Simulation summary

With SevenNet-l3i5 (machine-learned potential), we obtain for a (11-20) slab of hexagonal Pd2SeTe (space group No. 187) (6.1 Å thick film) an E_surf of 0.33 J m-2.
With PW91, we obtain for a (111) slab of L12 MnPt3 (11.2 Å thick film) a WF of 5.19 eV.